DFT results

Ni2Al3 in P-3m1, C at a vacancy of Ni near Ni on Al's site, replacing one 2d Al atom by r²SCAN (remark: another form has nearly the same energy) -> off-site displacement of C relative to the nearest Ni site of the defect-free lattice 0.79 Å